Calculated properties

Calculations on the gas-phase dissociative electron attachment e⁻ + Ta(O)Me3 → TaMe3 + O⁻ with CCSD(T)//ωB97X-D3(BJ) (remark: not checked against measurements; a ground state's spin is unsure) yield a thermochemical reaction threshold ΔE(0 K) of 7.33 eV.
Calculations on an ordered alloy with Sn on 1 of 2 Ge sites in Ge (Fd-3m) (neutral GeSn cell of symmetry F-43m, in tension along [111], other stresses relaxed) with r2SCAN meta-GGA yield a true tensile stress at 15% strain of 10.6 GPa, a true tensile stress at 17.5% strain of 10.9 GPa, a true tensile stress at 20% strain of 10.8 GPa and a true tensile stress at 22.5% strain of 10.6 GPa.
With r2SCAN meta-GGA, we obtain for Pca2₁ HfO2 ((001) thin film under -1% epitaxial strain, equal biaxial, single-domain, Cartesian 1 along the longest lattice vector, 3 along +P with fluorite as the zero of polarization) (remark: not checked against measurements) a piezoelectric constant e33 of -0.96 C/m2, a piezoelectric constant e31 of -1.36 C/m2, a piezoelectric constant e32 of -1.41 C/m2, a piezoelectric constant e15 of -0.16 C/m2 and a piezoelectric constant e24 of 0.71 C/m2.
With rev-vdW-DF2, we obtain for the reaction Rh(acac)(CO)2* → Rh(CO)2* + acac* on Rh(111) precovered with 23.5 B per nm² (1.57 nm² cell, acac: acetylacetonate) (remark: this method missed its lab check on clean surfaces' barriers; the layer has a lower arrangement that the search missed; the saddle has no imaginary mode on a rigid slab; the surface itself rearranges; the search may have missed a lower arrangement of the layer; it binds differently on the clean surface) a change in transition-state energy from the clean surface, with both energies relative to the gas of 0.65 eV.